hfac ligand loss on Ir(211) (IrO(hfac)* → IrO* + hfac*), hfac: hexafluoroacetylacetonate
functional: optB88-vdW//rev-vdW-DF2
remark: this method puts whole depositions too far uphill
reaction energy with each species adsorbed separately: -0.68 eV

reaction CHC* → C2* + H* on Si-terminated ZrSi2(021) (axes c < a < b)
functional: RPBE//rev-vdW-DF2
remark: not checked against measurements
reaction energy with each species adsorbed separately: 0.05 eV